First-principles data

- bare Rh(111) slab, Cl atom (bonded to 3 Rh of the surface) of reacted AlCl3 (split into AlCl2 (on Rh) and Cl (on Rh)), areal coverage of 1.01 per square nanometer: r2SCAN+rVV10 (remark: other products may be lower) shortest bond length Cl-Rh (to the surface) 2.40 Å, longest bond length Cl-Rh (to the surface) 2.42 Å, height above the adsorbate-free surface's top heavy atom 1.9 Å